DFT results

α-cristobalite SiO₂(101) surface with a single-silanol density of 4.9 nm⁻², reaction O-Sb(OEt)2* + H2S → O-Sb(OEt)(SH)* + EtOH (co-reactant's ligand exchange; following O-H* + Sb(OEt)3 → O-Sb(OEt)2* + EtOH; the grafted Sb is bonded to one O of the surface), lateral cell area of 1.63 nm²; r²SCAN+rVV10 (remark: this method missed its lab check on barriers); Ea from the adsorbed state: 0.39 eV; energy of the transition state above the separated reactants: -0.05 eV; energy barrier of the reverse surface reaction, from adsorbed products: 0.05 eV; ΔE‡_overall, largest rise from any state to a subsequent one, desorption step included: 0.47 eV
α-Ga2O3 (R-3c), interstitial Ar; DD-RSH-CAM; Ar–Ga nearest-neighbour bond length for charge +2: 2.23 angstrom; Ar–O nearest-neighbour bond length for charge 0: 2.27 angstrom
vitreous MgSiO₃, one H2O molecule, most favorable site in one cell, center to nearest glass atom 2.22 Å before insertion, shortest contact after insertion 1.68 Å for H–O; r²SCAN on r²SCAN+rVV10 geometries (remark: not checked against measurements; a learned potential made the glass; for the intact gas, which may also react with the glass); solution energy (relative to the free gas, negative if bound): -1.17 eV
ZnO, pair made of a Li interstitial defect and O-site N (Liᵢ–N_{O}), charge 0, Cs symmetry, local vibrational mode: the 6th highest of 6, mostly of atoms other than the defect's N and Li, in a phonon gap; r2SCAN; kinetic energy distribution (KED) fraction for the more strongly contributing of 2 O atoms located 1.91 Å from the defect Li: 0.50; mode kinetic energy fraction on O at 1.91 Å from the defect Li atom (lower value of 2 such neighbors): 0.11; squared amplitude of the normalized mass-weighted eigenvector on an O atom close to the defect: 0.10; kinetic energy fraction of the mode localized on a Zn neighbor at 2.41 Å from the defect Li: 0.03; kinetic energy fraction of the mode localized on a Zn neighbor at 2.42 Å from the defect Li: 0.02
amorphous HfO2 on amorphous InGaZn4O7, In atom (bonded to 6 O at 2.12 to 2.25 Å; 4.1 Å from the defect's centre; 4.1 Å into the amorphous InGaZn4O7 from the interface) at a Zn vacancy with added H (charge -1; 1.4 Å into the amorphous InGaZn4O7 from the interface) in a stack; r²SCAN ΔSCF on HSE06 geometries (remark: atoms' shifts narrowly missed their lab check; one small model of the interface; includes a wider rearrangement of the stack; the passivant doesn't stay bonded at the defect); change in the same atom's In 3d binding energy on introducing the defect: -0.58 eV
c-BN, Fe interstitial defect (Feᵢ), in the lowest-lying minimum on its diffusion path; PBEsol (remark: a rival form or path lies close; not checked against measurements); V_rel (q = 0): 16.0 Å^3
gas-phase dissociative ionization e⁻ + FeCpEt(CO)2 → FeCpEt(CO) + CO⁺ + 2 e⁻; PBE0-D3(BJ)//ωB97X-D3(BJ) (remark: not checked against measurements; a ground state's spin is unsure); thermochemical threshold Eth(0 K): 15.39 eV
MgO, pair made of Mg-site Na and O-site N (Na_{Mg}–N_{O}), charge state 0, spin S = 1, roughly C2v local symmetry; DD-PBE0 on HSE06 geometries (remark: such values missed their lab check; not corrected for spin contamination; values under 150 MHz may be the supercell's); electron spin dipole-dipole part of the fine-structure parameter D: 42888 MHz; unsigned ZFS E value (electron spin dipolar term only): 34 MHz
antiferrodistortive SrTiO₃, Ti-site Rh (Rh_{Ti}), spin magnetic moments of 2 and 1 μB in charge states +1 and 0, respectively; HISS + one-dimensional multiphonon theory with HSE06 coupling (remark: depends on the cell's size; may include a distortion of the host itself; from an extrapolated curve; other routes probably dominate; such values missed their lab check badly, and real capture can be far faster); direct multiphonon-emission cross section for conduction-band electron capture at room temperature, q = +1: 3e-24 cm²
WC (P-6m2), dissolved Pt, rich limits set by the pure elements or spontaneous vacancies, ignoring other compounds; optB86b-vdW on r²SCAN geometries (remark: not checked against measurements); equilibrium interstitial diffusion activation energy Q in the W-rich limit, measured from its lowest-energy site: 10.09 eV; equilibrium interstitial diffusion activation energy Q in the C-rich limit, measured from its lowest-energy site: 10.58 eV
single Pt atom adsorbed on Al(111) at a biaxial strain of −1.5%; r²SCAN+rVV10; ΔEex (exchange with a surface atom): -0.776 eV
hydroxyl-terminated monoclinic HfO₂(1̄11) with 2.3 terminal and 2.3 bridged OH per nm², band of the O-H stretch of hydrogen-bonded OH bonded to two Hf (one mode per cell) at the reacting site before the step O-H* + GaEt3 → O-GaEt2* + C2H6, A_cell = 1.3 nm²; PBEsol (remark: not checked against measurements; rough, from few k-points); infrared band strength per cell, summed over the two in-plane axes: 2500 km/mol
LiF(100), ligand transfer F* + Hacac → acac* + HF, which hands acac to a top Li atom (originally bonded to 5 F), A = 1.18 nm² per surface cell; RPBE//r²SCAN+rVV10 (remark: r2SCAN+rVV10 missed its lab check on barriers; a higher saddle may lie on the way; a lower path may exist; the barrier may be largely the molecule's release from another site; the saddle may be that of another motion); Ea from the adsorbed state: 1.62 eV; ΔETS (relative to the separated reactants): 1.90 eV
silicon cluster Si(SiH₃)F₂-H: Si-H cleavage by aqueous OH⁻ with N(CH₃)₄⁺, associative alternative to the most favorable pathway found, 1 M etchant as a preformed complex, 3 added explicit waters; PBE0-D3(BJ)/SMD//B3LYP-D4 (remark: this method missed its lab check; rough, as a constrained structure stands in for a saddle); overall free-energy barrier ΔG‡ (25 °C, largest climb from the reactants or any earlier minimum): 60.6 kJ/mol
a shorted capacitor of polar (Pca21) Hf0.5Zr0.5O2 (001) between Zr(0001) electrodes, 8 cation planes thick, ordered alloy, hcp Zr strained to fit the film, abrupt single-domain model, polarization counted from cubic fluorite; LDA on r²SCAN+rVV10 geometries (remark: not checked against measurements; the electrode is strained by up to 6.6%; an electrode reconstructed); Ez in the film (+z along the out-of-plane polarization): 3.4 MV/cm
Mo (No. 229), randomly distributed Sb_Mo substitutional defects, N_defects/N_sites = 12.0/100, static ions, directional average; r²SCAN + Kubo-Greenwood on PBEsol geometries; ρ_res: 108 μΩ·cm; residual electrical resistivity normalized by defect concentration: 9.0 μΩ cm per % of sites
TaSi₂ (No. 180), Be diffusion via vacancies, occupying the Si lattice site, associated with a missing Si atom; optB86b-vdW on r²SCAN geometries (remark: not checked against measurements; activation energies built on it missed their lab check); migration barrier within the (001) plane: 0.85 eV; upper bound on the migration barrier for three-dimensional diffusion: 1.14 eV; highest transition-state energy among the impurity hops, referenced to the ground-state impurity–vacancy complex: 0.78 eV
elementary step SiHCl₃* → SiCl₃* + H* on the Si termination of tetragonal MoSi₂(112) at 19.4 nm⁻² Mo precoverage, lateral cell area: 1.24 nm²; r²SCAN+rVV10//rev-vdW-DF2 (remark: the same calculation in rev-vdW-DF2 missed its lab check on clean surfaces' barriers; the path may rise further; only an estimate, as no saddle converged; further bonds break past the saddle); transition-state energy relative to the gas-phase reactant: -1.06 eV
near-surface diffusion of atomic O into the Ru(101̄0) slab, 3 O adatoms per cell (4.3 per nm²), the least tightly bound one going from its lowest-energy adsorbed state to its lowest-energy absorbed state up to 2.15 Å deep, the rest staying on the surface; rev-vdW-DF2 + harmonic transition-state theory (remark: not checked against measurements; rough, as the saddle is mainly a motion of other atoms; the saddle leads to a state with another adatom moved); log₁₀[k(200 °C)/s⁻¹]: -22.6; log₁₀[k(300 °C)/s⁻¹]: -16.4; log₁₀[k(400 °C)/s⁻¹]: -12.0
GaMe3 adsorbed on graphite(0001), 0.77 intact molecules per nm²; r²SCAN+rVV10; smallest interatomic distance between non-bonded adsorbate Ga and surface C atoms: 3.20 angstrom
reaction Co(acac)2* → Co(CH3C(O)CHC(CH2)O)(acac)* + H* on Si-terminated CoSi2(111) precovered with 16.1 Si per nm², 1.49 nm² cell, acac: acetylacetonate; RPBE//rev-vdW-DF2; transition-state energy relative to the gas-phase reactant: 1.31 eV; TS energy shift, covered minus clean surface, gas-referenced: 0.27 eV
the reaction H2O* → OH* + H* on Si-terminated PtSi(011) (axes b < a < c) precovered with 7.6 O per nm², 1.58 nm² cell; harmonic transition-state theory on RPBE//rev-vdW-DF2 (remark: the layer has a lower arrangement that the search missed; the surface itself rearranges; counts from the reactant's rearranged layer; may include a further rebuilding of the surface; any barrier to entering the layer is left out; may be too fast, as any rise to the separated fragments isn't counted); log10 of the reactive sticking probability at 300 °C, assuming no blocking by the layer: -5.2
a free-standing (101) film of 6 cation layers cut from anatase (I41/amd) TiO2, 2×1 cell, bare, doped with 2 Nd for Ti and 1 O vacancy per 39 Å² cell, dopants in the second cation layer; PBEsol on r²SCAN+rVV10 geometries (remark: the same calculation in r2SCAN+rVV10 missed its lab check; includes a move of the O vacancy to the surface); segregation energy relative to the film midplane, with E_seg < 0 meaning segregation is favourable: -0.124 eV per Nd
amorphous GaZnO_x (Ga/Zn = 1/2), Zn atom (with a share of the trapped electrons; neighbours O at 1.93, 1.98 and 1.99 Å; nearest metal Ga at 2.47 Å; 1.51 Å from the defect) at an O vacancy (charge 0; the missing O was bonded to 1 Ga and 2 Zn; nearest metals Ga at 1.5 Å, Zn at 1.5 Å, Zn at 2.1 Å, Ga at 3.2 Å and Zn at 3.4 Å); HSE06 ΔSCF on r²SCAN geometries (remark: not checked against measurements; a learned potential made the glass); ΔBE(Zn 2p) relative to the Zn mean in the defect-free film: -0.02 eV
single Sn adatom at a close-packed step on vicinal V(110); transition-state theory on r²SCAN+rVV10 with PBEsol's prefactor (remark: this method missed its lab check on barriers; the search for paths was incomplete; the program warned about an electronic state; the prefactor is assumed, and may be tenfold off); exchange rate per path for step descent at 25 °C: 2.2e+09 s⁻¹; exchange rate per path for step descent at 100 °C: 7.4e+09 s⁻¹; exchange rate per path for step descent at 250 °C: 3e+10 s⁻¹
Ti₂N (No. 136), Cl interstitial defect (Clᵢ), kick-out configuration with Cl on the N site, in equilibrium with 1 bar Cl₂, provided no compound precipitates; RPBE on rescaled r²SCAN geometries (remark: not checked against measurements; the lowest interstitial has a host atom off its site, which may take a high barrier to reach; in the undisturbed crystal it would dissolve less, bind to vacancies more strongly and perhaps move faster); base-10 logarithm of the solid solubility of chlorine at 100 °C in atoms per matrix atom: -33.9; base-10 logarithm of the solid solubility of chlorine at 400 °C in atoms per matrix atom: -20.8; base-10 logarithm of the solid solubility of chlorine at 800 °C in atoms per matrix atom: -14.7
β-SiC, Cr interstitial defect (Crᵢ), q = +1, spin state 2S = 5; r²SCAN + T-matrix (remark: not checked against measurements; the defect's scattering is probably a little low; a charged defect's resonance can depend on the cell's size; leaves out scattering by the defect's spin or reorientation); ν_res, lowest resonant scattering frequency of phonons, sharp or broad, from phase shifts: 6.8 THz
SiH4 adsorbed on Si-terminated NbSi2(10-12) precovered with 9.1 Cl per nm², 1.53 nm² cell; RPBE//rev-vdW-DF2 (remark: the same calculation in rev-vdW-DF2 missed its lab check on clean surfaces; the surface itself rearranges; an adsorbed state may be short-lived; the layer has a lower arrangement that the search missed; the search may have missed a lower arrangement of the layer; may include a further rebuilding of the surface; it binds differently on the clean surface); adsorption energy relative to that on the clean surface (positive = destabilized): 0.38 eV
clean W(110) slab, etch step CH3F(g) → CH3 (on 3 W) + F (on 1 W) (CH3F breaking its C-F bond), A = 1.13 nm² per surface cell; r²SCAN+rVV10; ZPE correction to the activation energy from the adsorbed state: -0.13 eV; difference in zero-point vibrational energy between the transition state and the separated reactants: -0.09 eV; zero-point correction to the adsorption energy before reaction: 0.04 eV; change in zero-point energy from the separated reactants to the product: -0.10 eV
boundary diffusion of O in fcc Ir along the Σ11 (113)[11̄0] symmetric tilt boundary; RPBE (remark: the same calculation in r2SCAN missed its lab check); diffusion barrier of interstitial O along [11̄0]: 1.16 eV; diffusion barrier of interstitial O along [332̄]: 1.72 eV
vitreous Zr₂Al₂O₇, one triplet O2 molecule, deepest energy well in a single cell, centered 2.23 Å from the closest atom of the undisturbed matrix, with a closest O–O contact of 2.29 Å; r²SCAN on r²SCAN+rVV10 geometries (remark: not checked against measurements; a learned potential made the glass; bonds of the glass change; the search can miss sites where the gas takes an electron or reacts); solution energy (relative to the free gas, negative if bound): 1.14 eV
heavily doped AlAs (F-43m) with 3.12% substitution of Al by Mg ([Mg] = 6.8×10²⁰ cm⁻³), periodically doped with neutral impurities, r2SCAN cell parameters from before doping, excluding SOC; HSE06 on r²SCAN geometries (remark: not checked against measurements); root-mean-square matrix element for hole scattering by dopants, multiplied by the cell volume, at wavevector transfer 0.55 Å⁻¹ and 0.17 eV from the band edge: 61 eV Å³